HSE06 hybrid DFT predicts that Y2CrSbO7 (space group No. 74) has a calculated bandgap energy of 3.6 eV.